DFT results

formula; case; method; remark; ΔH(298 K) relative to separated reactants [kJ/mol]
the reactant complex of the gas-phase protolysis In(CH3)3 + HN(CH3)2 → In(N(CH3)2)(CH3)2 + CH4; singlet; PBE0-D3(BJ)//ωB97X-D3(BJ); not checked against measurements; -73.7